DFT results

Ge2BiSbTe5 (Cm) by PBEsol (remark: doubtful: the k-mesh, or the interpolation on it, may be too coarse) -> excess enthalpy over a mechanical mixture of Cm Ge₂Sb₂Te₅ and Cm Ge₂Bi₂Te₅ 1.772 meV atom⁻¹